Q: What does LDA give for a two-dimensional (2D) nanosheet of yttrium monochloride (R-3m, no. 166) (N = 3 layers)?
A: The density of states within about 0.2 eV of the Fermi energy is 1.569 states/eV per atom.

Q: What does GGA-PBEsol give for a PtSn4(001) slab (Ccce, no. 68) (film thickness 9.6 Å)?
A: The density of states within about 0.2 eV of the Fermi energy is 0.552 states/eV per atom.